Calculated properties

Crystal	Space group	Method	Calculated band gap [eV]
Rh2Pt8Si5	No. 139	DFT (r2SCAN)	0.00